Simulation summary

With DFT (r2SCAN), we obtain for La1 Mg1 Y2 (space group P4/mmm) a states at the Fermi level of 0.82 per eV per atom.
Calculations on Fe7 Zr2 (space group C2/m) with DFT (r2SCAN) yield a states at the Fermi level of 0.57 per eV per atom.